Computed values

Sb2Se3, nanosheet; SCAN; EA: 4.5 eV